[DFT-PBEsol] Rh2Au4In7Sn (space group Pm): formation energy = -0.22 eV/atom
[DFT-HSE06] Rh3In4 (space group R-3m) (remark: doubtful: it includes the strain energy of another functional's geometry): formation energy = -0.60 eV/atom
[DFT-PBEsol] rhombohedral ScGe3O6H3 (space group R3m): formation energy = -1.43 eV/atom
[SevenNet-0+D3(BJ) (machine-learned potential)] Ag2ReF6 (space group P-3m1) (remark: doubtful: it relaxed to a cell whose proportions differ from the given one's by over 8%): formation energy = -1.47 eV/atom
[DFT (LDA)] orthorhombic CsKBi3 (space group Fmmm) (remark: doubtful: it includes the strain energy of another functional's geometry): formation energy = -0.28 eV/atom
[SevenNet-l3i5 (machine-learned potential)] hexagonal UNiGa (space group P-62m): formation energy = -0.31 eV/atom
[DFT-PBEsol] triclinic PdPtNi2Si4 (space group P1), P1 order with 67% unlike pairs: formation energy = -0.63 eV/atom
[RPA@r2SCAN] Te2As2Se (space group R-3m): formation energy = -0.04 eV/atom
[SevenNet-0 (machine-learned potential)] orthorhombic LaNiSnSi (space group Cmcm): formation energy = -0.75 eV/atom
[DFT-PBEsol] orthorhombic Fe2Co3PtNi2 (space group Cmmm): formation energy = -0.06 eV/atom
[DFT-PBEsol] Rb2CdTiO4 (space group I-4): formation energy = -2.08 eV/atom
[DFT-HSE06] L12 Cu3Ag (space group Pm-3m): formation energy = 0.06 eV/atom